At the r²SCAN level, Y₃BS₆ in Cmc2₁, no. 36 shows an average partial charge on yttrium by Bader partitioning of 2.04 e, an average partial charge on boron by Bader partitioning of 1.58 e and an average partial charge on sulfur by Bader partitioning of -1.28 e.
According to r²SCAN, ZnBeSe₂ in Cm, no. 8 has a stiffness coefficient c46 of 9.8 GPa.
At the r²SCAN level, Ca2RhIr3Ge4 in P-4m2 shows a K0 of 144 GPa.
According to r2SCAN+rVV10, La3SiTe2 in Immm has a ρλ product along the least favorable axis of 32.6 ×10⁻¹⁶ Ω m².